We ran SevenNet-l3i5 (machine-learned potential) on Pb2Hf2N3F3 (space group Pmmm) and found that its volume is 15 Å³/atom.

We ran LDA on NiTiSi2 (space group No. 123) and found that its volume is 12 Å³/atom.